Calculated properties

When N_O in iridium oxide (IrO2) (No. 205) (substitution level 1/16) is calculated with DFT-r2SCAN, the DOS within ~0.4 eV of EF is 0.554 states/eV per atom. When HfIrGa5 (P4/mmm) is calculated with DFT-r2SCAN, the DOS within ~0.4 eV of EF is 0.334 states/eV per atom. We ran DFT-PBEsol on intermetallic RuSn2 (No. 140) and found that its DOS within ~0.4 eV of EF is 0.673 states/eV per atom. When Ge_Nb (site 1 of 2) in niobium selenide (NbSe2) (No. 194) (substitution level 1/12) is calculated with HSE06+D3(BJ), the DOS within ~0.4 eV of EF is 0.487 states/eV per atom. We ran HISS on Ga_Al in tantalum molybdenum aluminum nitride (Ta2MoAlN2) (No. 129) (substitution level 1/8) and found that its DOS within ~0.4 eV of EF is 0.217 states/eV per atom. We ran HISS+SOC on Nb_Ta (site 2 of 2) in tantalum titanium vanadium carbide (Ta3Ti2VC6) (No. 2) (substitution level 1/6) and found that its DOS within ~0.4 eV of EF is 0.263 states/eV per atom. When As substituting for Si in SrNiSi2 (R-3m) (1 in 16) is calculated with r2SCAN+SOC, the DOS within ~0.4 eV of EF is 0.309 states/eV per atom. We ran DFT-r2SCAN on intermetallic Ag2Ga3Sn3 (No. 21) and found that its DOS within ~0.4 eV of EF is 0.368 states/eV per atom. We ran DFT-HSE06 on Zn_Sn (next to 6 In and 6 Sn) in intermetallic In7Sn5 (No. 25) (substitution level 1/15) and found that its DOS within ~0.4 eV of EF is 0.410 states/eV per atom. We ran v2-sregTM on AlB2-type ZrB2 (No. 191) and found that its DOS within ~0.4 eV of EF is 0.102 states/eV per atom. We ran DFT-PBEsol on Ni_Bi^0 in intermetallic Ni2In2Bi (No. 156) (cell size N_atoms = 30) and found that its DOS within ~0.4 eV of EF is 0.504 states/eV per atom. When intermetallic MgLaPt (No. 157) is calculated with SCAN+rVV10, the DOS within ~0.4 eV of EF is 0.690 states/eV per atom. When TaNb5Mo6 (Immm) is calculated with DFT-PBEsol, the DOS within ~0.4 eV of EF is 0.685 states/eV per atom, the Voigt–Reuss–Hill shear modulus is 88.40 GPa, the aggregate Young's modulus Y (VRH) is 235.7 GPa, the νH is 0.333, the polycrystalline longitudinal sound velocity is 5.838 km/s and the transverse sound velocity vt of the polycrystalline aggregate is 2.920 km/s. We ran DFT-PBEsol on V_Cr^0 in intermetallic CrNi7 (No. 225) (cell size N_atoms = 32) and found that its DOS within ~0.4 eV of EF is 1.507 states/eV per atom, its spin polarisation near the Fermi level is -20.81 %, its total spin moment per cell is 17.96 μ_B and its maximum site-projected spin moment is 1.620 μ_B. When Sn_Ge^0 (site 5 of 6) in ordered Sn0.25Ge0.75 (No. 156) (cell size N_atoms = 32) is calculated with rev-vdW-DF2, the DOS within ~0.4 eV of EF is 0.185 states/eV per atom. When V_Hf^0 in hafnium niobium nitride (Hf4NbN5) (No. 87) (cell size N_atoms = 30) is calculated with DFT-HSE06, the DOS within ~0.4 eV of EF is 0.213 states/eV per atom. We ran HISS on V_Mo^0 (next to 8 W) in intermetallic TaW3Mo4 (No. 47) (cell size N_atoms = 32) and found that its DOS within ~0.4 eV of EF is 0.371 states/eV per atom. We ran DFT-PBEsol on Ru6NiCu2Al5 (P4mm) and found that its DOS within ~0.4 eV of EF is 0.913 states/eV per atom, its Voigt–Reuss–Hill shear modulus is 104.6 GPa, its aggregate Young's modulus Y (VRH) is 270.5 GPa, its single-crystal elastic constant C11 is 299.6 GPa, its single-crystal elastic constant C12 is 172.2 GPa and its single-crystal elastic constant C13 is 176.4 GPa. We ran DFT-PBEsol on a neutral Al vacancy (site 2 of 5) in Y2CuAl7 (P4mm) (30-atom cell) and found that its DOS within ~0.4 eV of EF is 0.332 states/eV per atom. We ran DFT-r2SCAN on Nb_Ti in intermetallic TiIrCo4 (No. 216) (doped with 25% niobium) (remark: doubtful) and found that its DOS within ~0.4 eV of EF is 0.965 states/eV per atom, its spin polarisation near the Fermi level is -49.49 %, its total spin moment per cell is 28.56 μ_B and its maximum site-projected spin moment is 1.934 μ_B. When nickel gold carbide (Ni3AuC) (No. 221) is calculated with r2SCAN+rVV10, the DOS within ~0.4 eV of EF is 0.832 states/eV per atom, the spin polarisation near the Fermi level is -15.89 % and the maximum site-projected spin moment is 0.277 μ_B. When Pt_Pd in intermetallic PdCu2Sn2 (No. 187) (substitution level 1/6) is calculated with DFT-PBEsol, the DOS within ~0.4 eV of EF is 0.311 states/eV per atom. When Cu_Sb^0 in europium copper antimonide (EuCuSb) (No. 194) (cell size N_atoms = 24) is calculated with DFT-r2SCAN (remark: doubtful: the average over energy may be far from the value at the Fermi level itself, and can even change the other way), the DOS within ~0.4 eV of EF is 1.938 states/eV per atom and the spin polarisation near the Fermi level is 93.18 %. We ran BEEF-vdW on intermetallic Nb3AgHg (No. 42) and found that its DOS within ~0.4 eV of EF is 0.649 states/eV per atom and its E_mix (ref. Nb3Ag2 and Nb3Hg2, both I4/mmm) is -15.59 meV atom⁻¹.